DFT results

According to r2SCAN, Ce₃Y₂ThS₆ (#12) has a distance between the nearest yttrium and sulfur atoms of 2.74 Å, a distance between the nearest cerium and sulfur atoms of 2.85 Å and a distance between the nearest thorium and sulfur atoms of 2.85 Å.